DFT results

| Formula | Space group | Case | Theory | Remark | Result | measured |
|---|---|---|---|---|---|---|
| hexagonal MnB2 | P6/mmm | at 5 GPa | PBEsol | - | net magnetic moment 0.00 μB per atom | MnB2 (P6/mmm) at ambient pressure: saturation moment per atom 0.19 μB (per Mn atom, corrected for Mn3B4 impurity) |
| CuAu-ordered InGaP2 | P-4m2 | - | PBEsol | - | calculated band gap 0.91 eV | Ga0.5In0.5P (alloy, F-43m): band gap 1.85 eV (direct) |
| Sn3SiO8 | P2/m | at 5 GPa | r2SCAN | - | volume 10.8 Å³ per atom | - |
| trigonal Ga2TeSe | P3m1 | -1.6% uniaxial strain along [11-20] | MACE-MPA-0+D3(BJ) (machine-learned potential) | - | volume 26.7 Å³ per atom | - |
| PtPdSi2 | Pmc21 | - | PBE | - | density of states within about 0.2 eV of the Fermi level 0.254 states/eV per atom | - |
| GeHfO3 | I4/m | at 0.5 GPa | PBEsol | doubtful | hole mass (harmonic mean over directions) 1.481 m_e | - |
| monoclinic Ni3Al4 | C2/m | +2.4% biaxial strain in the (100) plane, other dimensions held | PBE | - | calculated band gap 0.00 eV | - |
| rhombohedral ZrSi2N4 | R3m | - | HSE06@PBE | - | calculated band gap 3.47 eV | - |
| rhombohedral CoNi4Si10 | R-3m | - | r2SCAN | - | volume 12.8 Å³ per atom | - |
| orthorhombic Cd3HgSe2Te2 | Pmm2 | -3% biaxial strain in the (001) plane, other dimensions held | PBE | doubtful: the gap is so narrow that the bands may be crossed or inverted | calculated smallest direct gap 0.042 eV | - |
| GeSe2 | - | atomically thin sheet, on the lattice of TiSe2 | PBEsol | - | calculated band gap 0.00 eV | - |
| rutile SnO2 | P42/mnm | - | LDA | without LO-TO splitting | highest zone-center phonon frequency 755 cm⁻¹ | highest zone-centre phonon 782 cm⁻¹ (rutile, single crystal, B2g, Raman active) |